First-principles data

With r2SCAN, we obtain for La4PdSi3 (Pmm2) a volume of 26.1 Å³/atom.
Calculations on Co3Fe4 (Cm) with r²SCAN+SOC yield a magnetic anisotropy constant of 0.24 MJ/m³, a magnetic anisotropy energy of 0.017 meV per magnetic atom, a magnetic anisotropy field of 0.25 T, a magnetic hardness parameter of 0.23, a bound on the energy product of 436 kJ/m³ and a spin magnetisation of 2.44 T.
Calculations on BaPt2Ge (Pmmn) with r2SCAN yield a states at the Fermi level per eV per atom of its element (Ba 5d) of 0.34, a states at the Fermi level per eV per atom of its element (Pt 5d) of 0.20, a states at the Fermi level per eV per atom of its element (Ge 4s) of 0.047 and a states at the Fermi level per eV per atom of its element (Ge 4p) of 0.27.
Calculations on NbZrSr2O6 (Fm-3m) with r2SCAN yield a plasma frequency of 3.52 eV, a rms Fermi velocity of 5.40 ×10⁵ m/s and a resistivity times mean free path of 21.4 ×10⁻¹⁶ Ω m².
With r2SCAN, we obtain for PdLaSr2Ba (P4/mmm) a nearest neighbours (La–Pd) of 2.84 Å, a nearest neighbours (Sr–Pd) of 3.13 Å and a nearest neighbours (Ba–Sr) of 4.23 Å.
With r2SCAN, we obtain for MgTiIn2 (P4/mmm) a states at the Fermi level per eV per atom of its element (Ti 3d) of 1.02, a states at the Fermi level per eV per atom of its element (In 5s) of 0.072 and a states at the Fermi level per eV per atom of its element (In 5p) of 0.34.
With r2SCAN, we obtain for Pd4Te (P-421c) (remark: metallic, and in good metals electrons carry most of the heat) a bulk over shear modulus of 5.14, a longitudinal sound speed of 4.05 km/s, a transverse sound speed of 1.59 km/s, a mean sound speed of 1.81 km/s, a Debye temperature of 208 K and a minimum lattice thermal conductivity of 0.61 W/(m K).
Calculations on Ra2CuV2F12 (P1) with r²SCAN+U yield a volume of 14.2 Å³/atom.